Q: What does PET-OMAD-S (machine-learned potential) give for Pb4TeS3 in Pm-3m?
A: The volume is 28 Å³/atom.

Q: What does DFT-PBEsol give for the (100) surface of CuZrSiP in P4/nmm, tetragonal (3.6 Å thick layer)?
A: The density of states within about 0.2 eV of the Fermi level is 0.421 states/eV per atom.

Task: estimate the DFT-PBEsol result for the (11-20) surface of W2Ta2CN3 in P3m1, trigonal (7.3 Å thick layer).
Answer: work function 4.6 eV

Q: What does DFT (r2SCAN) give for Au on the Cd site (Au_Cd) in CdPbTe2 in R3m, rhombohedral (1/7 substitution) (remark: doubtful: it includes the strain energy of another functional's geometry)?
A: The substitution energy is 1.2 eV.

Task: estimate the DFT (LDA) result for the (11-20) surface of WHfC in P3m1, trigonal (7.8 Å thick layer).
Answer: work function 3.8 eV

Q: What does DFT-PBE give for a nanosheet of CrSBr?
A: The largest spin moment on one atom is 2.728 μB.

Task: estimate the SevenNet-0 (machine-learned potential) result for a neutral Hf self-interstitial (Hf_i) in ε-Hf3N2 (in the nitrogen-rich limit, using a cell of 35 atoms).
Answer: formation energy 6.9 eV

Q: What does PET-OMAD-S (machine-learned potential) give for a neutral vacant Te site (Va_Te) (next to 4 Hg) in CdHgSTe in P-4m2, tetragonal (pure-element reservoirs, 32-atom supercell)?
A: The formation energy is 1.3 eV.

Q: What does BLYP give for the (100) surface of MoWGe2Si2 in C2/m, monoclinic (12.1 Å thick layer)?
A: The density of states within about 0.2 eV of the Fermi level is 0.576 states/eV per atom.

Q: What does DFT-PBEsol give for Sb substituting for Pb in Li6PtPb2 in P-62m (1 in 6)?
A: The lattice constant a is 7.774 Å, the lattice constant c is 3.125 Å and the change in volume per atom is -0.155 %.

Q: What does MACE-MPA-0+D3(BJ) (machine-learned potential) give for Ta2ScYO8 in P2, monoclinic?
A: The volume is 12 Å³/atom.

Q: What does HSEsol give for a neutral vacant W site (Va_W) in MoWSe3Te in P3m1, trigonal (24-atom simulation cell) (remark: doubtful: the moment doesn't fit the electron count, so bands are partly filled on this k-mesh)?
A: The calculated gap between filled and empty levels is 0.000 eV, the net spin moment of the cell is 1.5 μB and the largest spin moment on one atom is 0.210 μB.

Q: What does rVV10 give for Sb on the Ta site (Sb_Ta) in WTaO4 in P-6m2, hexagonal (1/4 substitution)?
A: The density of states within about 0.4 eV of the Fermi level is 0.215 states/eV per atom.

Task: estimate the PBE+D3(BJ) result for TaYSe6 in Pm, monoclinic.
Answer: density of states within about 0.2 eV of the Fermi level 0.242 states/eV per atom

Q: What does DFT-PBEsol give for a neutral In vacancy in In2Cu in Fm-3m (24-atom cell, Cu-rich) (remark: doubtful)?
A: The formation energy is 1.3 eV.

Q: What does DFT (r2SCAN) give for the (11-20) surface of CaGeSi in R3m (11.8 Å film)?
A: The calculated band gap is 0.0 eV.

Q: What does PBE+D3(BJ) give for a nanosheet of Sn3S4Se2 in Cm, monoclinic (1L) (remark: doubtful)?
A: The electron affinity is 5.1 eV.

Task: estimate the DFT-PBEsol result for the (10-10) surface of Ir2AlSi2 in P-3m1 (7.1 Å film).
Answer: work function 4.9 eV

Q: What does DFT (r2SCAN) give for beta-quartz GeO2 in P6222 (remark: doubtful: it includes the strain energy of another functional's geometry)?
A: The formation energy is -1.7 eV/atom.
In the lab, GeO2 (phase not stated) shows a formation enthalpy of -580 kJ/mol (298 K).

Task: estimate the DFT (LDA) result for the (010) surface of Sn2Pb3S5 in C2/m, monoclinic (5.8 Å thick layer).
Answer: ionization potential 4.6 eV

Q: What does DFT-PBE give for AlLiNa2F6 in Fm-3m, cubic?
A: The static dielectric constant is 27.

Q: What does DFT-PBE give for the (11-20) surface of WHfN2 in P-6m2, hexagonal (5.9 Å thick layer)?
A: The mean distance to the nearest neighbour is 2.097 Å, the distance between the film's outermost nuclei is 4.542 Å and the shortest distance between two atoms is 2.008 Å.

Q: What does PET-OMat-S (machine-learned potential) give for a nanosheet of In6TeS5?
A: The formation energy is -0.5 eV/atom.

Q: What does MACE-MPA-0 (machine-learned potential) give for Ga3PAs2 in Imm2, orthorhombic?
A: The volume is 23 Å³/atom.

Task: estimate the PET-OMAD-S (machine-learned potential) result for a neutral vacant Se site (Va_Se) in MoTaS2Se2 in P-6m2, hexagonal (pure-element reservoirs, 24-atom supercell) (remark: doubtful: it includes the strain energy of another functional's geometry).
Answer: formation energy 3.2 eV

Task: estimate the vdW-DF-cx result for double perovskite WCuSr2O6.
Answer: magnetic moment 0.0 μB/atom

Task: estimate the DFT-PBEsol result for a (110) thin film of BPC2 (thickness ≈ 11 Å, indexed as {112} in the underlying tetragonal cell, In substituted for the outermost B).
Answer: ionization potential 4.6 eV

Q: What does PET-OMAD-S (machine-learned potential) give for a neutral Al-on-Ti antisite in TiNbAl6 in Cmmm (32-atom cell, from the pure elements)?
A: The formation energy is 2.3 eV.

Q: What does DFT-PBE give for Co2Ni2HfZrSi4 in C222?
A: The magnetic moment is 0.1 μB/atom.

Task: estimate the DFT (r2SCAN) result for VNb2HfO8 in Pmmm, orthorhombic.
Answer: density of states within about 0.4 eV of the Fermi level 0.310 states/eV per atom, spin polarisation near the Fermi level 75.48 % and largest spin moment on one atom 1.938 μB

Q: What does PET-OMAD-S+D3(BJ) (machine-learned potential) give for the (11-20) surface of InGa4Sb5 in R3m (8.8 Å film)?
A: The surface energy is 0.7 J/m2.

Q: What does DFT (r2SCAN) give for the (010) surface of As2STe2 in Cm (3.9 Å film) (remark: doubtful: it includes the strain energy of another functional's geometry)?
A: The surface energy is 0.0 J/m2.